SrSi2 [P4132], (001) surface, 8.2 Å film by PET-OMAD-S (machine-learned potential) -> surface energy 0.81 J/m²